Calculated properties

PdSmP in #194; DFT-r2SCAN; theoretical density 8.12 g/cm3; formation energy ΔEcp relative to the most competing phases -42 meV per atom; DOS at EF 0.30 per eV per atom
CuI, doped with 10^15 cm⁻³ Zn, grown at 200 °C with anion share 1; VASP (PBEsol with hybrid band edges); log₁₀ of the hole density in cm⁻³ 19.03; acceptor ionization energy EA 0.150 eV; log₁₀ of the concentration of compensating charges in cm⁻³ 16.09
BaCN2 in I4/mcm; DFT-HSE06; calculated minimum direct band gap 4.03 eV
Zn-doped (10^16 cm⁻³) CuGaS2 alloyed with 45% CuGaSe2 and grown at 950 °C with an anion share of 1 and a Cu share of 1; VASP (PBEsol with hybrid band edges); thermodynamic supersaturation -1.41 eV
Rh2CuGa in Fm-3m; DFT-r2SCAN; total magnetic moment per atom 0.00 μ_B/atom
Pd6SiSb2 in P-62m; DFT-r2SCAN; E_f -0.53 eV/atom
MOS stack (gate TiC, dielectric 2.5 nm HfO2, IL 0.7 nm SiO2) with 3 N and 1 O at the second plane and with 3 of the O-plane sites and 4 of the contact-plane sites unoccupied; PBEsol interface line-up with HSE06 oxide band edges; gate effective work function 4.01 eV
Sn6Ni2Cs in #127; DFT-PBE; mean atomic volume 27.9 Å3/atom
CHA-type SiO2 at 290 K and 0.8 bar; PBE-D3(BJ); framework energy relative to the quartz phase 14.2 kJ/mol per T
carlfriesite (CaTe3O8); DFT-r2SCAN; E_f -1.54 eV/atom
AlGaMgTe4 in #82; the study of doping limits (r²SCAN+rVV10, against HSE06's band edges); n-type pinning energy below the CBM 0.50 eV; Fermi-level limit for hole doping, measured upward from the top of the valence band 0.75 eV
BaSn3 in Pm-3m; DFT-PBE; theoretical density 6.61 g/cm3; formation energy ΔEcp relative to the most competing phases 82 meV per atom; crystal binding energy relative to isolated atoms 3.24 eV/atom; DOS at EF 0.25 per eV per atom
CsRh2As2 in I4/mmm; r²SCAN+rVV10; total magnetic moment per atom 0.00 μ_B/atom
HgU2O7 in C2/m, (010) surface; r²SCAN+rVV10; surface energy γ 0.87 J/m^2
CuZrSi2 in #129; DFT-PBE; mean atomic volume 15.6 Å3/atom
Ge center in Al18Ga30N48; VASP (PBEsol, Makov-Payne); depth of the (+1/−1) charge-state transition level -0.801 eV; effective Hubbard U of the defect 1.68 eV
OsSi4P4 in #1; r²SCAN+rVV10; mean atomic volume 16.8 Å3/atom
Si: silicon with 3 B added and 4 Si removed, in charge state −1, structure 1814de; our DFT code (PBEsol); total energy change from the initial state -0.09 eV
Ta2MgSr3O9 in #165; DFT-r2SCAN; E_f -3.32 eV/atom
body-centered cubic V; DFT-r2SCAN; E_f 0.00 eV/atom
BaGeO3 in #148; vdW-DF3-opt2; total magnetic moment per atom 0.00 μ_B/atom
YNa3Cl6 in #148; r²SCAN+rVV10; theoretical density 2.40 g/cm3; formation energy ΔEcp relative to the most competing phases 9 meV per atom; crystal binding energy relative to isolated atoms 3.92 eV/atom
GaZn2Se3Br in #1; DFT-HSE06; calculated bandgap energy 2.78 eV
VAlO4 in #2; DD-r²SCANH; calculated bandgap energy 6.02 eV